Computed values

Compound  Space group  System  observed  Method  Result
CaTcSiO5  C2/c, no. 15  -  -  DFT-r2SCAN  mass density 4.31 g/cm^3; energy relative to competing phases 1 meV per atom; cohesive energy 6.07 eV per atom
intermetallic AgBi3  P-1, no. 2  -  -  r2SCAN+rVV10  mass density 9.99 g/cm^3; energy relative to competing phases 31 meV per atom; cohesive energy 2.67 eV per atom; total DOS at the Fermi energy 0.18 per eV per atom
dysprosium magnesium sulfide Dy2MgS4  I-42d, no. 122  -  Dy2MgS4 (MnY2S4 type, Cmc21): density = 5.26 g/cm³ (X-ray)  DFT-r2SCAN  mass density 5.55 g/cm^3; energy relative to competing phases 87 meV per atom
tungsten ruthenium carbide W2RuC  P6_3/mmc, no. 194  -  -  DFT-r2SCAN  mass density 15.46 g/cm^3; energy relative to competing phases 203 meV per atom; cohesive energy 7.36 eV per atom; total DOS at the Fermi energy 0.46 per eV per atom
nickel tantalum oxide Ni2TaO4  P2/m, no. 10  -  -  r2SCAN+U  mass density 6.52 g/cm^3; energy relative to competing phases 299 meV per atom
intermetallic Ti2Ni2In  P4/mbm, no. 127  -  -  DFT-r2SCAN  mass density 7.39 g/cm^3; energy relative to competing phases -63 meV per atom; cohesive energy 4.65 eV per atom; total DOS at the Fermi energy 0.53 per eV per atom
copper ruthenium oxide Cu5RuO4  P-1, no. 2  -  -  DFT-r2SCAN  mass density 6.90 g/cm^3; energy relative to competing phases 48 meV per atom; cohesive energy 4.33 eV per atom; total DOS at the Fermi energy 0.21 per eV per atom
Ba5GeN2  P2_1/m, no. 11  -  -  DFT-r2SCAN  mass density 4.60 g/cm^3; energy relative to competing phases 31 meV per atom; cohesive energy 3.56 eV per atom; total DOS at the Fermi energy 0.32 per eV per atom
sodium lithium mercury oxide NaLi3Hg2O4  C222, no. 21  -  -  DFT-r2SCAN  mass density 5.37 g/cm^3; energy relative to competing phases 44 meV per atom; cohesive energy 3.18 eV per atom
titanium molybdenum arsenide Ti2MoAs5  C2/m, no. 12  -  -  r2SCAN+rVV10  mass density 6.82 g/cm^3; energy relative to competing phases 114 meV per atom; cohesive energy 4.45 eV per atom; total DOS at the Fermi energy 0.45 per eV per atom
CoAs2  Pnnm  -  density = 7.2 g/cm³ (safflorite, orthorhombic, mineral, specific gravity)  DFT-r2SCAN  mass density 7.53 g/cm^3; energy relative to competing phases 20 meV per atom; cohesive energy 3.75 eV per atom; total DOS at the Fermi energy 0.28 per eV per atom
RuRhAs2  Pmn21  -  -  DFT-PBEsol  mass density 9.72 g/cm^3; energy relative to competing phases -17 meV per atom; total DOS at the Fermi energy 0.26 per eV per atom
SmMoMnGe2  P4/nmm  -  -  DFT-r2SCAN  mass density 7.93 g/cm^3; energy relative to competing phases 49 meV per atom; total DOS at the Fermi energy 0.40 per eV per atom
intermetallic NdAlBi2  I4/mcm, no. 140  -  -  r2SCAN+rVV10  mass density 8.64 g/cm^3; energy relative to competing phases 88 meV per atom; total DOS at the Fermi energy 0.25 per eV per atom
copper gold oxide Cu2Au4O3  C2, no. 5  -  -  DFT-r2SCAN  mass density 13.43 g/cm^3; energy relative to competing phases 44 meV per atom; cohesive energy 3.68 eV per atom; total DOS at the Fermi energy 0.28 per eV per atom
Cr2Mn4GeSiC2  Amm2, no. 38  -  -  DFT-r2SCAN  mass density 6.42 g/cm^3; energy relative to competing phases 13 meV per atom; cohesive energy 4.52 eV per atom; total DOS at the Fermi energy 0.36 per eV per atom
monoclinic Sr2FeWO6  -  -  -  DFT-r2SCAN  mass density 6.86 g/cm^3; energy relative to competing phases 6 meV per atom; cohesive energy 6.00 eV per atom; total DOS at the Fermi energy 0.19 per eV per atom
Y2GeO  I-42d, no. 122  -  -  DFT-r2SCAN  mass density 5.23 g/cm^3; energy relative to competing phases 305 meV per atom; cohesive energy 5.64 eV per atom
nickeline (NiAs)  -  non-spin-polarized  NiAs (niccolite, P63/mmc): density = 7.8 g/cm³ (specific gravity)  r2SCAN+rVV10  mass density 7.95 g/cm^3; cohesive energy 4.30 eV per atom; total DOS at the Fermi energy 0.456 per eV per atom
Hf6Zr2C  Pmn21  no spin  -  DFT-r2SCAN  mass density 11.23 g/cm^3; cohesive energy 6.56 eV per atom; total DOS at the Fermi energy 0.622 per eV per atom
Zn3Sb2As4  P2_1/c, no. 14  -  -  DFT-r2SCAN  mass density 5.30 g/cm^3; energy relative to competing phases -4 meV per atom; cohesive energy 2.52 eV per atom
CdI2-type GeS2  -  non-spin-polarized  GeS2 (phase not stated): density = 3.01 g/cm³, cohesive energy = 3.63 eV per atom (heats of formation)  r2SCAN+rVV10  mass density 3.82 g/cm^3; cohesive energy 3.69 eV per atom
Ru2CrGa  Fm-3m  -  -  DFT-r2SCAN  mass density 10.15 g/cm^3; energy relative to competing phases -23 meV per atom; cohesive energy 4.94 eV per atom; total DOS at the Fermi energy 1.47 per eV per atom
CaYMnZrO6  Cc, no. 9  -  -  DFT-r2SCAN  mass density 5.10 g/cm^3; energy relative to competing phases 44 meV per atom; cohesive energy 6.49 eV per atom
vanadium chromium germanide VCrGe2  C2/m, no. 12  -  -  DFT-r2SCAN  mass density 6.61 g/cm^3; energy relative to competing phases 49 meV per atom; cohesive energy 4.10 eV per atom; total DOS at the Fermi energy 0.34 per eV per atom
CaPd6TiSe2S6  R-3, no. 148  -  -  DFT-r2SCAN  mass density 6.07 g/cm^3; energy relative to competing phases 92 meV per atom; cohesive energy 4.16 eV per atom; total DOS at the Fermi energy 0.31 per eV per atom
manganese copper silicide Mn3Cu4Si  R-3m, no. 166  -  -  DFT-r2SCAN  mass density 7.39 g/cm^3; energy relative to competing phases 132 meV per atom; cohesive energy 3.77 eV per atom; total DOS at the Fermi energy 0.55 per eV per atom
TaCo3CuAs4  Pm  -  -  r2SCAN+rVV10  mass density 8.97 g/cm^3; energy relative to competing phases 201 meV per atom; cohesive energy 4.52 eV per atom; total DOS at the Fermi energy 0.39 per eV per atom
SrC3  Pnnm  -  -  r2SCAN+rVV10  mass density 3.67 g/cm^3; cohesive energy 6.16 eV per atom; total DOS at the Fermi energy 0.154 per eV per atom
FeAl4  Pmmn  -  -  DFT-r2SCAN  mass density 3.60 g/cm^3; cohesive energy 3.95 eV per atom; total DOS at the Fermi energy 0.266 per eV per atom
Sc2Au4ZnAl  P4/mmm  -  -  DFT-r2SCAN  mass density 11.53 g/cm^3; energy relative to competing phases 31 meV per atom; cohesive energy 4.04 eV per atom; total DOS at the Fermi energy 0.46 per eV per atom
indium tungsten nitride In2W3N6  P6_3/mcm, no. 193  -  -  DFT-r2SCAN  mass density 11.41 g/cm^3; cohesive energy 5.56 eV per atom; total DOS at the Fermi energy 0.056 per eV per atom